First-principles data

| Crystal | Space group | System | Theory | IP [eV] |
|---|---|---|---|---|
| cubic K2MnH6(110) | Fm-3m | t_film = 8.6 Å | DFT (r2SCAN) | 5.93 |